Simulation summary

Crystal, Symmetry, Case, Functional, ΔE vs. the undeformed cell [meV per atom], Half-trace of the in-plane stress tensor (compression negative) [GPa]
cubic TiNbZn4, F-43m, -1.5% (001) biaxial strain, PET-MAD-S 1.6 (machine-learned potential), 5.775, -4.284
trigonal AgCuAu3Sn3, P3m1, +3% (10-10) biaxial strain, PET-OMat-S (machine-learned potential), 8.087, 1.883